{"formula": "CrB-type zirconium monosilicide", "case": "(100) surface, 9.3 Å film", "xc": "DFT-HSE06", "density of states within about 0.2 eV of the Fermi energy [states/eV per atom]": 0.564}
{"formula": "HfPd2Au", "sg": "P4/mmm", "xc": "DFT-r2SCAN", "density of states within about 0.2 eV of the Fermi energy [states/eV per atom]": 0.307, "average vF [10⁵ m/s]": 6.630}
{"formula": "Zr₄ZnInC₂", "sg": "P-6m2", "case": "(11-20) surface, 5.0 Å film", "xc": "DFT-r2SCAN", "density of states within about 0.2 eV of the Fermi energy [states/eV per atom]": 0.789}
{"formula": "Zr₃Al₂", "sg": "P4₂/mnm", "case": "(100) surface, 7.6 Å film", "xc": "DFT (LDA)", "density of states within about 0.2 eV of the Fermi energy [states/eV per atom]": 1.311}
{"formula": "TaW₄Ir₅", "sg": "P4/mmm", "case": "(110) surface, 3.9 Å film", "xc": "optB88-vdW", "density of states within about 0.2 eV of the Fermi energy [states/eV per atom]": 0.907}
{"formula": "AuCu₈", "case": "(101)-oriented film, about 10 Å thick ({311} on the underlying cubic axes), with Mn for the outermost Cu", "xc": "DFT-PBEsol", "density of states within about 0.2 eV of the Fermi energy [states/eV per atom]": 0.460, "spin polarisation near the Fermi level [%]": -31.06, "max. atomic spin moment ms [μ_B]": 3.755}
{"formula": "BaTiPt", "sg": "P4/nmm", "xc": "MS-PBEl", "density of states within about 0.2 eV of the Fermi energy [states/eV per atom]": 1.232}
{"formula": "MnAl₃", "sg": "P4₂/mnm", "case": "(100) surface, 12.4 Å film", "xc": "DFT-PBEsol", "density of states within about 0.2 eV of the Fermi energy [states/eV per atom]": 0.524, "spin polarisation near the Fermi level [%]": 29.75, "max. atomic spin moment ms [μ_B]": 2.457}
{"formula": "ZrCuGeAs", "sg": "P4/nmm", "case": "(100) surface, 7.4 Å film", "xc": "DFT (LDA)", "density of states within about 0.2 eV of the Fermi energy [states/eV per atom]": 0.549}
{"formula": "Pd₂In", "sg": "C2/m", "case": "(110) surface, 7.4 Å film", "xc": "BLYP", "density of states within about 0.2 eV of the Fermi energy [states/eV per atom]": 0.480}
{"formula": "SrCuP", "sg": "P-6m2", "case": "(11-20) surface, 18.2 Å film", "xc": "DFT-r2SCAN", "density of states within about 0.2 eV of the Fermi energy [states/eV per atom]": 0.105}
{"formula": "YbZnPb", "case": "(10-10)-oriented film, about 8 Å thick, with Li for the outermost Zn", "xc": "DFT-PBEsol", "remark": "doubtful", "density of states within about 0.2 eV of the Fermi energy [states/eV per atom]": 2.849}
{"formula": "Mg₂In₇", "sg": "P-31m", "xc": "DFT-HSE06", "remark": "doubtful: the k-mesh, or the interpolation on it, may be too coarse", "density of states within about 0.2 eV of the Fermi energy [states/eV per atom]": 0.249}
{"formula": "SrMg₄Ag₂", "sg": "P4₂/mnm", "case": "(001) surface, 11.4 Å film", "xc": "DFT-r2SCAN", "remark": "doubtful", "density of states within about 0.2 eV of the Fermi energy [states/eV per atom]": 0.441}
{"formula": "SrMgGa₄", "case": "(10-10)-oriented film, about 12 Å thick (on the ordered crystal's own axes), with Al for the outermost Ga", "xc": "DFT-r2SCAN", "remark": "doubtful", "density of states within about 0.2 eV of the Fermi energy [states/eV per atom]": 0.409}
{"formula": "Y₄HfRh₅", "sg": "P4/mmm", "xc": "DFT-HSE06", "density of states within about 0.2 eV of the Fermi energy [states/eV per atom]": 0.387}